Simulation summary

a single Zn adatom on Ti(0001), unreacted with the surface
functional: DFT (PBEsol)
remark: the same calculation in r2SCAN+rVV10 missed its lab check; the program warned about an electronic state; the slab's magnetism may be an artefact
energy gain on adsorption of an isolated atom, E(slab) + E(free atom) − E(adatom/slab): 1.87 eV

a single Sn adatom on bare C54-TiSi2(001), unreacted with the surface
functional: r²SCAN+rVV10
remark: this method missed its lab check; the thin slab distorts; the surface is metastable, as it has a lower form
energy gain on adsorption of an isolated atom, E(slab) + E(free atom) − E(adatom/slab): 4.11 eV